Computed values

| formula | space group | system | functional | remark | result |
|---|---|---|---|---|---|
| TiO₂(101) (anatase, clean surface) | - | Ti atom (bonded to 4 Cl, and to 2 O of the surface) of intact adsorbed TiCl4, θ = 0.86 nm⁻² | PBEsol ΔSCF on r²SCAN+rVV10 geometries | its lab check passed, but had no case like this; its calibration, in a metal, may not carry over; less sure for a transition metal in a compound | Ti 2p3/2 core-level binding energy (CLBE, from the surface's pre-adsorption vacuum level, aligned to one measured peak) 462.95 eV |
| ordered Ga₀.₅Al₀.₅Sb | P4̄m2 | Ni_Al, ordered phase of the alloy | HSE | may be too deep; a charge may not be stable; unreliable, as a larger cell changes the relaxation energy greatly; this method missed its lab check on levels | Franck–Condon shift for hole capture at charge -2 0.09 eV; average phonon energy for hole capture in charge state -2 21 meV |
| decomposition of adsorbed Ru(cyclo[CCHCHCHCHCH])(1,3-cyclohexadiene) to adsorbed Ru(1,3-cyclohexadiene) and adsorbed cyclo[CCHCHCHCHCH] on the (101̄5) surface of ruthenium | - | chd: 1,3-cyclohexadiene | harmonic transition-state theory on r²SCAN+rVV10//rev-vdW-DF2 | the same calculation in rev-vdW-DF2 missed its lab check on barriers; an adsorbate's ring lies on the surface, and has nearly left its metal | log10 k_fwd (s⁻¹) at 200 °C -4.1; log10 k_fwd (s⁻¹) at 300 °C -1.2; log10 k_fwd (s⁻¹) at 400 °C 0.9 |
| Ta₂C | P3̄m1 | Sc solute, Δμ_i ≤ 0 and vacancy E_f ≥ 0 as the only bounds on the rich limits, no limits from other compounds | r²SCAN | this method missed its lab check | equilibrium activation energy for diffusion by the Ta vacancy mechanism, relative to its most stable site (Ta-rich limit) 8.68 eV; activation energy for Ta-vacancy-mediated diffusion at equilibrium under C-rich conditions, referenced to the most stable site 7.58 eV |
| α-cristobalite SiO₂(101) with a single-silanol surface concentration of 4.9 × 10¹⁴ cm⁻² | - | reaction O-SnCl3* + NH3 → O-SnCl2(NH2)* + HCl (co-reactant's ligand exchange; following O-H* + SnCl4 → O-SnCl3* + HCl; the grafted Sn is bonded to one O of the surface), calculated in a cell of 1.63 square nanometers | HSE06-D3(BJ)//r²SCAN+rVV10 with a ωB97M-V cluster correction | r2SCAN+rVV10 missed its lab check on barriers; a lower path may exist | activation energy E_a measured from the adsorbed state 1.50 eV; E_TS relative to the separated reactants 0.22 eV; reverse barrier from the adsorbed products 0.09 eV; overall E_a (max. rise from any state to a later state, incl. desorption) 1.84 eV |
| ligand-exchange equilibrium [Ge(OH)₅]⁻ + C₆H₅NO₂ ⇌ [Ge(C₆H₄NO₂)(OH)₄]⁻ + H₂O in water | - | ligand, in any protonation state: picolinate | PBE0-D3(BJ)/SMD//B3LYP-D4 with 12 explicit outer waters | not checked against measurements, and ωB97M-V/SMD's mean absolute error on binding constants is 2.5 log units | log K value for the reaction at 25 °C 5.9 |
| SnS-type GeSe monolayer | - | at -1% biaxial strain, in a form that is relaxed from a start with the two planes slid opposite ways, and the metals close together between the chalcogens, on the polar form's lattice | DFT-LDA | not checked against measurements | total energy with respect to the polar structure 130.91 meV per 4-atom cell |
| a free-standing (0001) film of 6 cation layers cut from wurtzite (P63mc) AlN | - | 2×2 cell, with 1 × (NH2⁻ added on the positive face and H⁺ added on the negative face) per 33 Å² cell | LDA on r²SCAN+rVV10 geometries | not checked against measurements; unsure, as the film's gap is nearly or fully closed in r2SCAN+rVV10; without spin, though a triplet is lower in r2SCAN+rVV10; it may have no barrier to the lower form; sensitive to the arrangement of H; only metastable | difference in vacuum energy level, positively poled face minus negatively poled face -2.88 eV |